Simulation summary

DFT-r2SCAN run on CdPt2Ru3O12 (Cmmm) finished: bulk modulus K = 228 GPa